## orthorhombic BaSrSnTiO6 [No. 25]
GGA-PBE results
remark: doubtful: the cell and its end members may not have kept one structure
E_mix (ref. Ba2SnTiO6 and Sr2SnTiO6, both P4mm): 3.868 meV/atom